Calculated properties

[HSE06 ΔSCF on r2SCAN+rVV10 geometries] hydroxyl-terminated wurtzite ZnO(0001) with bridging OH at a surface density of 5.6 nm⁻², surface Zn atom (bonded to 4 O; 1.2 Å below the adsorbate-free surface's top heavy atom; one of 3 alike) beside the adsorbed product of the step O-H* + GaEt3 → O-GaEt2* + C2H6, coverage 0.92 per nm² (remark: its lab check passed, but had no case like this; the slab has an unscreened polarization field; the slab's own field lowers the top's lines by roughly 0.2 eV against the substrate's; the product may have lower forms): Zn 2p3/2 CLS relative to the substrate component = 0.66 eV
[PBEsol ΔSCF on r2SCAN+rVV10 geometries] bare amorphous InGaZnO4, Zn atom (bonded to 2 C, and to O and Zn of the surface) of intact adsorbed ZnEt2, coverage 0.86 per nm² (remark: not checked against measurements; one small patch, and a learned potential made the glass; at best metastable, as a reacted form is lower): core-level Zn 2p3/2 binding-energy shift (relative to Zn bonded to 2 C in gaseous ZnEt2) = -0.55 eV